Calculated properties

compound  symmetry  system  theory  result  observed
Ir2PtCu2Al3  Cmm2  Fe-for-Pt substitution, 1 in every 4 substituted  MACE-MPA-0 (machine-learned potential)  substitution energy 0.65 eV  -
β-Li3Sb(110) surface  -  9.3 Å thick layer  TPSS  ionization potential 3.81 eV  Li3Sb (α, Na3As type, P63/mmc): ionisation energy = 3.9 eV (photoemissive threshold)
fcc Pd  -  -  MEAM (force field)  bulk modulus 196 GPa  bulk modulus = 189 GPa (fcc)
SnGeSSe3  Pm  -  DFT-LDA  theoretical band gap 0.00 eV  -
AlBAsSb  R3m  -  WC  density of states within about 0.2 eV of the Fermi level 0.190 states/eV per atom; mean Fermi velocity 3.929 10⁵ m/s  -
Sb2Te3  -  freestanding sheet  DFT (PBE)  lattice constant a 4.312 Å; height between the outermost atoms 7.418 Å  -
ordered LiZnAs0.25P0.75  P-43m  -  PET-OMat-S (machine-learned potential)  formation energy -0.55 eV/atom  -
WZ InP(10-10) surface  -  14.6 Å thick layer  SCAN  ionization potential 5.38 eV  InP (phase not stated): ionisation energy = 5.69 eV (photothreshold)
SnC3O8  C2  Al-for-C substitution (site 2 of 2), 1 in every 6 substituted  vdW-DF2  net spin moment of the cell 1 μB; largest spin moment on one atom 0.198 μB  -
YAl3P2N2  Cm  -  DFT (PBE)  mean distance from N to its 2 nearest neighbours 1.943 Å; mean distance from P to its 2 nearest neighbours 2.350 Å  -
wurtzite ZnO  P63mc  N substituting for O, 5.56% N  DFT-LDA  theoretical widest gap near the Fermi level 0.852 eV; theoretical gap between filled and empty levels 0.000 eV  undoped ZnO (wurtzite, P63mc): band gap = 3.4 eV (300 K)
CdNi2Br6  C2/m  freestanding sheet, 1 monolayer  rev-vdW-DF2  electron affinity 5.49 eV  -